First-principles data

Calculations on the etch step (*Si)2SiCl2 → the surface without it + SiCl2(g) (SiCl2 leaving; once the site has reacted with 1 Cl2) on Si(111) with a full layer of Cl, one on each top Si atom (1.15 nm² cell) with RPBE//r2SCAN+rVV10 (remark: r2SCAN+rVV10 missed its lab check on barriers; a structure isn't fully relaxed; an adsorbed atom starts beneath the surface; includes the strain of a crowded layer; its electronic state is in doubt) yield an activation barrier of 0.52 eV.

Calculations on a Cd–S defect pair (Cd_Ga–S_N) in wurtzite gallium(III) nitride (in its lowest form at each charge) with HSE06 hybrid DFT (remark: not checked against measurements) yield a change in formation energy at a hydrostatic volume change of -1.5% (charge +1, Fermi level at the valence band top) of 382 meV, a change in formation energy at a hydrostatic volume change of +1.5% (charge +1, Fermi level at the valence band top) of -373 meV, a change in formation energy at -2% biaxial strain in the (001) plane (charge +1, Fermi level at the valence band top) of 716 meV, a change in formation energy at -1% strain under uniaxial stress along [100] in the most favourable orientation (charge +1, Fermi level at the valence band top) of 130 meV and a change in formation energy at +1% strain under uniaxial stress along [100] in the most favourable orientation (charge +1, Fermi level at the valence band top) of -111 meV.

Calculations on an ordered monolayer of the amine C4H11N (R-NH2 → RNH2*, R = butyl) on bare rutile GeO2(110) (3.74 molecules per nm², 2 per cell) with rev-vdW-DF2 (remark: this kind of calculation missed its lab check; sensitive to the slab's thickness; such changes were mostly too negative) yield a change in work function on coating (the step in the vacuum level, with no band bending) of -3.24 eV.

With HSE06 hybrid DFT, we obtain for Be on Ga's site next to interstitial H in beta-Ga2O3 (C2/m) (charge +1, spin 1/2, on the Ga site with 4 O at a mean 1.84 Å, about C1 symmetry, nucleus: Ga with 4 O at 1.83 to 1.87 Å, 3.23 Å from the atom with the most spin) (remark: the isotropic part lacks core polarization) an isotropic ⁶⁹Ga hyperfine coupling a of -26.1 MHz and an axial ⁶⁹Ga hyperfine coupling b (A∥ = a + 2b) of 0.55 MHz.

Calculations on vacancy-assisted Rh migration in nickel monosilicide (Pnma) (on Ni's site, paired with a vacancy of Ni, axes b < a < c) with r2SCAN meta-GGA (remark: this method missed its lab check) yield an activation energy of diffusion at a fixed vacancy concentration of 2.61 eV.

Calculations on the reaction Ni(EtCp)2(g) + 37 O3(g) → Ni(s) + 14 CO2(g) + 37 O2(g) + 9 H2O(g) with rev-vdW-DF2 (remark: this method missed its lab check, putting depositions too far uphill) yield an electronic reaction energy of -125.66 eV, a reaction free energy with each gas at 1 bar (200 °C) of -140.09 eV, a reaction free energy with each gas at 1 bar (300 °C) of -143.23 eV and a reaction free energy with each gas at 1 bar (400 °C) of -146.29 eV.

With detailed balance with unit sticking on RPBE//rev-vdW-DF2, we obtain for AlHF2 surface species on a NiAl(100) slab with aluminum termination (remark: the same calculation in rev-vdW-DF2 missed its lab check on binding energies) a log10 of the desorption rate constant in s⁻¹ (200 °C) of -2.2, a log10 of the desorption rate constant in s⁻¹ (300 °C) of 1.2 and a log10 of the desorption rate constant in s⁻¹ (400 °C) of 3.5.

With HSE06-D3(BJ)//r2SCAN+rVV10, we obtain for the etch step *ZnF + HF(g) → *ZnF-F + H (on 1 O), where F is shared with Zn and Zn (HF splitting its H-F bond) on fluorinated wurtzite ZnO(10-10), with 11.9 F per nm² (at a site with one Zn that starts bonded to O at 1.88, O at 1.93, O at 1.99 and F at 2.05 Å, 1.34 nm² cell) (remark: not checked against measurements; the surface is metastable, as it has a lower form) an adsorption energy before reaction (negative if bound) of -0.39 eV and a reaction energy (from the separated reactants to the product) of -0.83 eV.

With GGA-PBEsol, we obtain for anatase TiO2:V,Li (3 V and 1 Li at Ti sites, 16-formula-unit cell) (lowest arrangement found, stress-free, space group P1, the ideal anatase cell's axes a ≤ b, single domain at 0 K and fixed strain) (remark: the same calculation in r2SCAN+rVV10 missed its lab check; the cell is polar, so this may be a frozen ferroelectric's response) a lowest principal static permittivity of 25.8, a middle principal static permittivity of 69.6 and a highest principal static permittivity of 83.9.

With HSE06 hybrid DFT, we obtain for V_O near the m-ZrO2(001)/a-SiO2 interface (0.5 Å into the monoclinic ZrO2 from interface 2, at a site bonded to 1 Si + 2 Zr) (remark: one site in one model) a net spin moment (charge state 0) of 0.00 μB and a shortest distance across the vacancy, Si-Zr (charge state 0) of 2.90 Å.

Calculations on a Zn atom (neighbours O at 1.92, 1.95, 1.98 and 2.04 Å; nearest metal Ga at 2.90 Å) in amorphous Ga-Zn-O with Ga:Zn = 5:1 (defect-free, quenched sample 7) with LAK ΔSCF on r2SCAN geometries (remark: not checked against measurements; a learned potential made the glass) yield a core-level Zn 2p binding-energy shift (relative to its element's mean in the defect-free film) of 0.12 eV.

With PBEsol on r2SCAN+rVV10 geometries, we obtain for rutile TiO2 with 2 La for Ti and 2 interstitial Li in 8 formula units (lowest arrangement found, stress-free, space group P1, the ideal rutile cell's axes a ≤ b) (remark: this method missed its lab check; the rutile cell is partly reconstructed) an optical permittivity along a of 4.92, an optical permittivity along b of 4.81 and an optical permittivity along c of 5.07.

Calculations on the band of the Si-O stretch of OH bonded to Si (mixed with the bend of OH bonded to Si; motion of the slab's own bonds; 5 modes per cell) at the reacting site before the step Y-O-H* + HfCl4 → Y-O-HfCl3* + HCl (earlier: YCp3 binds at O-H and loses Cp as CpH, then H2O replaces the grafted group's Cp with OH, releasing CpH (twice)) on α-cristobalite SiO2(101) surface with 4.9 single silanol groups per nm² (1.6 nm² cell) with r2SCAN+rVV10 (remark: one OH had gained or lost an atom beforehand, which the equation doesn't show; noisy force constants) yield a Cartesian force constant between the bond's two atoms (along the bond) of 26.2 eV/Å² and a share of the named motion in the band of 49 %.

Calculations on a Cl atom (bonded to W; Cl-W 2.27 Å) of intact adsorbed WOCl4 on clean α-Al2O3(0001) (coverage 0.73 per nm²) with r2SCAN on r2SCAN+rVV10 geometries (remark: partly dissociated, with a bond stretched by over 18%; at best metastable, as a reacted form is lower; a bond of the surface opens; less sure, as electrons probably drifted into a level that the hole pulls down) yield a Bader charge of Cl (with the core hole, counting its charge) of 0.12 e and an adsorbate's gain of Bader electrons with the core hole (which overstates the charge transfer) of 0.25.

With r2SCAN on HSE06 geometries, we obtain for Cr replacing Ti (Cr_Ti) in tetragonal strontium titanium oxide (I4/mcm) (charge +1, spin 1/2, about C1 symmetry, nucleus: O with 1 Ti at 1.83 Å, 1 Cr at 2.11 Å and 3 Sr at 2.67 to 2.78 Å, 2.11 Å from the atom with the most spin) (remark: some of the distortion may be the host's own) a quadrupole coupling eQVzz/h of ¹⁷O of -1.75 MHz and a net spin on the atom (in its Voronoi cell) of 0.011 electrons.

Calculations on a Si interstitial defect (Si_i) in ordered In0.25Al0.75P (P-43m) (an ordered alloy, with the pure elements as reservoirs) with r2SCAN with HSE06 band edges (remark: a lower state may be missing; not checked against measurements) yield a formation energy with Fermi level in mid gap of 3.86 eV and a most stable charge with Fermi level in mid gap of 2 e.

With harmonic transition-state theory on rev-vdW-DF2, we obtain for the surface step Ir(acac)(CO)2* → Ir(CO)2* + acac* on the iridium (211) surface predosed with 2.2 Si per nm² (1.82 nm² cell, acac: acetylacetonate) (remark: this method missed its lab check on clean surfaces' barriers; the saddle has no imaginary mode on a rigid slab; may be too fast, as any rise to the separated fragments isn't counted) a log10 of the forward rate constant in s⁻¹ (200 °C) of 6.7, a log10 of the forward rate constant in s⁻¹ (300 °C) of 8.1, a log10 of the forward rate constant in s⁻¹ (400 °C) of 9.1 and a log10 of the reaction probability per collision from the gas (300 °C) of 0.0.

Calculations on H interstitial in amorphous In-Ga-Sn-O (In:Ga:Sn = 4:1:1) (charge +1, as a hydroxyl whose O is bonded to Sn at 2.09 Å, Ga at 2.11 Å, Sn at 2.41 Å, with the next O 1.44 Å from H) with r2SCAN meta-GGA (remark: a learned potential made the glass; this method's wavenumbers just missed their lab check) yield a harmonic O-H stretch wavenumber of 2362 cm-1, a O-H bond length of 1.035 Å and a Bader charge of H of 0.63 e.

Calculations on Sb replacing N (Sb_N) in wurtzite aluminum nitride (P63mc) (charge +1, spin 1/2, about C3v symmetry, nucleus: Al with 4 N at 1.88 to 1.89 Å, 4.56 Å from the atom with the most spin, mean of 6 alike) with r2SCAN on HSE06 geometries yield a quadrupole coupling eQVzz/h of ²⁷Al of 0.88 MHz and a net spin on the atom (in its Voronoi cell) of 0.002 electrons.

With r2SCAN meta-GGA, we obtain for BAs (F-43m) with Zn on 6.25% of the B sites (2.3×10²¹ cm⁻³) (periodic array of neutral dopants, at the undoped r2SCAN lattice, no spin-orbit coupling) (remark: not checked against measurements) a Fermi level below the valence band edge (undoped host with as many holes in rigid bands) of 0.596 eV and a density of states at the Fermi level (undoped host with as many holes in rigid bands) of 6.4e+21 per eV per cm³.

With r2SCAN ΔSCF on r2SCAN+rVV10 geometries, we obtain for a C atom (bonded to 2 H and 2 C; one of 4 alike) of intact adsorbed HexSH on uncovered (111) face of copper (coverage 0.67 per nm²) (remark: its lab check passed, but had no case like this) a core-level C 1s binding energy (from the Fermi level, calibrated to one measured line) of 284.55 eV.

Calculations on Se on N's site in YAl3N4 (Cm) (an ordered alloy, on the 2a site with 4 Al neighbours at a mean 2.02 Å) with r2SCAN with HSE06 band edges (remark: a further charge may be stable; this method missed its lab check) yield a highest stable charge of 1 e and a lowest stable charge of 0.00 e.

With HSE06 hybrid DFT, we obtain for an interstitial H defect in the near-interface region of a HfO2/SiO2/Si0.5Ge0.5(001) stack with the Si0.5Ge0.5 strained to match Si (0.6 Å into the amorphous SiO2 from interface 1, the upper (001) face of Si0.5Ge0.5 against SiO2, bonded to 1 Ge + 1 Si at charge +1, bonded to 1 Si at charge -1) (remark: one site in one model; its rebonding leaves an atom further out short of a bond; this method missed its lab check) a transition level above valence band of Si0.5Ge0.5 (0/-1) of 0.36 eV, a transition level below conduction band of Si0.5Ge0.5 (0/-1) of 0.37 eV, a transition level above valence band of amorphous SiO2 (0/-1) of 4.81 eV, a transition level below conduction band of amorphous SiO2 (0/-1) of 2.67 eV, a transition level above valence band of amorphous HfO2 (0/-1) of 4.07 eV and a transition level below conduction band of amorphous HfO2 (0/-1) of 1.48 eV.

With r2SCAN-D4//rev-vdW-DF2, we obtain for solid W(C5H8N2)(CO)5 (C5H8N2 has SMILES Cn1[c-][n+](C)cc1) (molecular crystal, space group Cc, 4 formula units per primitive cell, hypothetical packing copied from the Cr analogue) (remark: the same calculation in rev-vdW-DF2 missed its lab check on differences between like compounds; melting and decomposition are ignored; this method overstates metal-organics' vapor pressures, on average over tenfold) a log10 of the vapor pressure in Pa (25 °C) of -0.7, a log10 of the vapor pressure in Pa (50 °C) of 0.7, a log10 of the vapor pressure in Pa (100 °C) of 3.0, a log10 of the vapor pressure in Pa (150 °C) of 4.7 and a sublimation temperature at a vapor pressure of 1 Torr of 353 K.